Calculated properties

At the r²SCAN level, rhombohedral Sc$_2$GeTe (R3m) shows a resistivity times mean free path along worst axis of 81.2 ×10⁻¹⁶ Ω m².
At the r²SCAN level, SrPtAg (P21/c) shows a resistivity times mean free path along worst axis of 50.1 ×10⁻¹⁶ Ω m².
At the r²SCAN level, orthorhombic Mg$_8$Au$_2$In (Imm2) shows a resistivity times mean free path along worst axis of 16.1 ×10⁻¹⁶ Ω m².
At the r²SCAN level, NiPd2Pt2 (R-3m) shows a resistivity times mean free path along worst axis of 19.8 ×10⁻¹⁶ Ω m² and a spin polarisation of current of 1 %.
At the r²SCAN level, tetragonal Cu$_2$Au$_3$ (I4/mmm) shows a resistivity times mean free path along worst axis of 10.3 ×10⁻¹⁶ Ω m².
According to r²SCAN, tetragonal HfZrRh (I4mm) has a resistivity times mean free path along worst axis of 16.4 ×10⁻¹⁶ Ω m².
According to r²SCAN, monoclinic NbVSb$_4$ (Cm) has a resistivity times mean free path along worst axis of 142 ×10⁻¹⁶ Ω m².
At the r²SCAN level, hexagonal La$_2$Ni$_7$Al$_{12}$ (P-6) shows a resistivity times mean free path along worst axis of 56.0 ×10⁻¹⁶ Ω m².
According to r²SCAN, C11b Ti$_2$Pd has a resistivity times mean free path along worst axis of 14.3 ×10⁻¹⁶ Ω m².
At the r²SCAN level, rhombohedral Y$_4$RuIr$_2$ (R-3m) shows a resistivity times mean free path along worst axis of 25.3 ×10⁻¹⁶ Ω m².
According to r²SCAN, YCu3Ga2 (P63/mmc) has a resistivity times mean free path along worst axis of 20.7 ×10⁻¹⁶ Ω m².
At the r²SCAN level, tetragonal YZrGa$_6$ (P4/mmm) shows a resistivity times mean free path along worst axis of 14.8 ×10⁻¹⁶ Ω m².
According to r²SCAN, orthorhombic FeCo$_2$Ge$_2$ (Pmma) has a resistivity times mean free path along worst axis of 23.7 ×10⁻¹⁶ Ω m² and a spin polarisation of current of 24 %.
At the r²SCAN level, SrLa3Pt8 (R3m) shows a resistivity times mean free path along worst axis of 18.5 ×10⁻¹⁶ Ω m².
According to r²SCAN, orthorhombic YAg$_2$Sn (Pmmn) has a resistivity times mean free path along worst axis of 29.0 ×10⁻¹⁶ Ω m².
At the r²SCAN level, triclinic Au$_2$GeBi$_2$ (P-1) shows a resistivity times mean free path along worst axis of 23.9 ×10⁻¹⁶ Ω m².
According to r²SCAN, tetragonal ScZrS (P4/nmm) has a resistivity times mean free path along worst axis of 16.1 ×10⁻¹⁶ Ω m² and a spin polarisation of current of -5 %.
According to r²SCAN, NdRu4B4 (I41/acd) has a resistivity times mean free path along worst axis of 32.5 ×10⁻¹⁶ Ω m².
According to r²SCAN, orthorhombic HfZr$_2$FeCu$_2$Al$_3$ (Amm2) has a resistivity times mean free path along worst axis of 33.3 ×10⁻¹⁶ Ω m².
At the r²SCAN level, Ni6SnS2 (I4mm) shows a resistivity times mean free path along worst axis of 67.6 ×10⁻¹⁶ Ω m² and a spin polarisation of current of 14 %.
At the r²SCAN level, tetragonal La$_2$MgPd$_4$Si$_3$ (P-4m2) shows a resistivity times mean free path along worst axis of 39.8 ×10⁻¹⁶ Ω m².
At the r²SCAN level, Rh6IrPd (C2/m) shows a resistivity times mean free path along worst axis of 5.93 ×10⁻¹⁶ Ω m².
According to r²SCAN, monoclinic Sc$_2$Pd$_4$Zn$_3$ (C2/m) has a resistivity times mean free path along worst axis of 25.0 ×10⁻¹⁶ Ω m².
According to r²SCAN, Y2Pd4AuGe3 (P-4m2) has a resistivity times mean free path along worst axis of 24.2 ×10⁻¹⁶ Ω m².